First-principles data

B3LYP-D4/C-PCM run on second intermediate in the aqueous cleavage of the Y-O bond of Y(OH)2(H2O)-OY(OH)2(H2O) (a cluster model of Y2O3) by HF with H3O⁺, 3 further explicit waters, etchant at 1 mol/L, its parts already together, a path on which the metal first binds the new group; at this point: with the bond whole and a new group other than water on the metal finished: Y-O distance (bond to the leaving group) = 2.518 Å, Y-F distance (new bond) = 2.093 Å, angle between the new bond and the bond to the leaving group = 169 degrees
B3LYP-D4/C-PCM run on second intermediate in the aqueous cleavage of the Y-O bond of Y(OH)2(H2O)-OSi(OH)3 (a cluster model of a silicate of Y) by HF, 3 further explicit waters, etchant at 1 mol/L, a path on which the metal first binds the new group; at this point: with the bond whole and a new group other than water on the metal finished: Y-O distance (bond to the leaving group) = 2.416 Å, Y-F distance (new bond) = 2.100 Å, angle between the new bond and the bond to the leaving group = 167 degrees
B3LYP-D4/C-PCM run on second intermediate in the aqueous cleavage of the Y-O bond of Y(OH)2(H2O)-OSi(OH)3 (a cluster model of a silicate of Y) by F⁻, 3 further explicit waters, etchant at 1 mol/L, a path on which the metal first binds the new group; at this point: with the bond whole and a new group other than water on the metal finished: Y-O distance (bond to the leaving group) = 2.485 Å, Y-F distance (new bond) = 2.113 Å, angle between the new bond and the bond to the leaving group = 172 degrees
B3LYP-D4/C-PCM run on first intermediate in the aqueous cleavage of the Y-O bond of Y(OH)2(H2O)-OSi(OH)3 (a cluster model of a silicate of Y) by HF, 3 further explicit waters, etchant at 1 mol/L, a path on which the metal first binds the new group; at this point: with the bond whole and a new group other than water on the metal finished: Y-O distance (bond to the leaving group) = 2.222 Å, Y-F distance (new bond) = 2.110 Å, angle between the new bond and the bond to the leaving group = 103 degrees
ωB97X-D3(BJ) run on gaseous YO, name: yttrium monoxide finished: Y-O distance = 1.787 Å
ωB97X-D3(BJ) run on gaseous Y(OH)2, name: dihydroxoyttrium finished: Y-O distance (center to ligand) = 2.004 Å, O-Y-O angle = 122 degrees
B3LYP-D4/C-PCM run on second transition state in the aqueous cleavage of the Y-O bond of Y(OH)2(H2O)-OSi(OH)3 (a cluster model of a silicate of Y) by HCl, 3 further explicit waters, etchant at 1 mol/L, its parts already together, a path on which the metal first binds the new group; at this point: Y-O breaks finished: Y-O distance (bond to the leaving group) = 3.104 Å, magnitude of the imaginary frequency = 97 cm-1
B3LYP-D4/C-PCM run on transition state in the aqueous cleavage of the Y-O bond of Y(OH)F(H2O)-OY(OH)2(H2O) (a cluster model of Y2O3) by acid hydrolysis with H3O⁺, 3 further explicit waters, etchant at 1 mol/L, hydrolysis; at this point: Y-O breaks finished: Y-O distance (bond to the leaving group) = 3.074 Å, magnitude of the imaginary frequency = 111 cm-1
B3LYP-D4/C-PCM run on third intermediate in the aqueous cleavage of the Y-O bond of YCl2(H2O)-OY(OH)2(H2O) (a cluster model of Y2O3) by H2O2 (keeping its O-O bond), 3 further explicit waters, etchant at 1 mol/L, a path on which the metal first binds the new group; at this point: with the bond whole and a new group other than water on the metal finished: Y-O distance (bond to the leaving group) = 2.496 Å
B3LYP-D4/C-PCM run on the third transition state in the aqueous cleavage of the Y-O bond of Y(OH)2(H2O)-OSi(OH)3 (a cluster model of a silicate of Y) by HF, 3 further explicit waters, etchant at 1 mol/L, a path on which the metal first binds the new group; at this point: Y-O breaks finished: Y-O distance (bond to the leaving group) = 3.008 Å, magnitude of the imaginary frequency = 48 cm-1
B3LYP-D4/C-PCM run on INT2 for Y–O bond cleavage in YCl₂(H₂O)-OY(OH)₂(H₂O) (Y₂O₃ cluster model) by aqueous HF₂⁻, 3 further explicit waters, etchant at 1 mol/L, a path on which the metal first binds the new group; at this point: with the bond whole and a new group other than water on the metal finished: Y-O distance (bond to the leaving group) = 2.263 Å
ωB97X-D3(BJ) run on gaseous Y(OH)2⁺, singlet, cation of: dihydroxoyttrium finished: Y-O distance (center to ligand) = 1.945 Å, O-Y-O angle = 118 degrees
ωB97X-D3(BJ) run on gaseous YOF⁺, doublet, cation of: fluorooxoyttrium finished: Y-O distance = 2.009 Å, Y-F distance = 1.911 Å, F-Y-O angle = 111 degrees
B3LYP-D4/C-PCM run on second transition state of Y-O bond breaking during aqueous etching of Y₂O₃ with HCl (modeled by the Y(OH)₂(H₂O)-OY(OH)₂(H₂O) cluster), 3 further explicit waters, etchant at 1 mol/L, its parts already together, a path on which the metal first binds the new group; at this point: Y-O breaks finished: Y-O distance (bond to the leaving group) = 3.199 Å, magnitude of the imaginary frequency = 108 cm-1
B3LYP-D4/C-PCM run on aqueous YF2(H2O)-OY(OH)2(H2O), before any attack on the bond shown by the dash, its lowest tautomer has a proton moved finished: Y-O distance (bond to the leaving group) = 2.232 Å
B3LYP-D4/C-PCM run on second transition state for Y–O bond breaking in Y₂O₃ wet etching by aqueous F⁻ (cluster model YF₂(H₂O)-OY(OH)₂(H₂O)), 3 further explicit waters, etchant at 1 mol/L, a path on which the metal first binds the new group; at this point: 2 H transfers finished: Y-O distance (bond to the leaving group) = 2.440 Å, magnitude of the imaginary frequency = 1081 cm-1
B3LYP-D4/C-PCM run on first transition state in the aqueous cleavage of the Y-O bond of Y(OH)2(H2O)-OSi(OH)3 (a cluster model of a silicate of Y) by HCl, 3 further explicit waters, etchant at 1 mol/L, its parts already together, a path on which the metal first binds the new group; at this point: Y-Cl forms finished: Y-O distance (bond to the leaving group) = 2.172 Å, magnitude of the imaginary frequency = 49 cm-1, Y-Cl distance (forming bond) = 3.286 Å, angle between the forming bond and the bond to the leaving group = 81 degrees
B3LYP-D4/C-PCM run on first intermediate in the aqueous cleavage of the Y-O bond of Y(OH)2(H2O)-OSi(OH)3 (a cluster model of a silicate of Y) by H2O2 (keeping its O-O bond), 3 further explicit waters, etchant at 1 mol/L, a path on which the metal first binds the new group; at this point: with the bond whole and a new group other than water on the metal finished: Y-O distance (bond to the leaving group) = 2.214 Å